First-principles data

1. B3AlAs2Bi2 (Cm): PET-OMat-S (machine-learned potential) (remark: without LO-TO splitting) highest Γ-point phonon frequency 596 cm^-1
2. Mg4SrBaSb4 (P-3m1): DFT-PBE (remark: without LO-TO splitting) highest Γ-point phonon frequency 250 cm^-1
3. zinc blende BiGa (F-43m): DFT (r2SCAN) (remark: without LO-TO splitting) highest Γ-point phonon frequency 182 cm^-1
4. CdSnO3 (R32): PBE+D3(BJ) (remark: without LO-TO splitting) highest Γ-point phonon frequency 599 cm^-1